{"formula": "WIrRh", "case": "(010) film, about 9 Å thick (on the ordered crystal's own axes), with Ni for the outermost Ir", "xc": "r2SCAN meta-GGA", "work function Φ [eV]": 4.8}
{"formula": "YAg6Al4", "sg": "P-6m2", "case": "neutral Al vacancy (10-fold site), 33-atom cell", "xc": "DFT-LDA", "density of states N(E) averaged over approximately EF ± 0.4 eV [states/eV per atom]": 0.406}
{"formula": "monoclinic Ta2W3Mo2", "sg": "C2/m", "case": "neutral tantalum on the tungsten site (14-fold site), supercell size: 28 atoms, reference: pure elements", "xc": "OFR2", "remark": "doubtful: it includes the strain energy of another functional's geometry", "defect formation energy [eV]": -0.2}
{"formula": "CdI2-type tin diselenide", "case": "silver atom occupying a tin lattice site, 1 out of 9", "xc": "r2SCAN+rVV10", "unit-cell edge length a [Å]": 3.857, "c [Å]": 5.938, "mean dopant–neighbour distance over the 6 closest atoms [Å]": 2.795, "volume change per atom [%]": -2.939}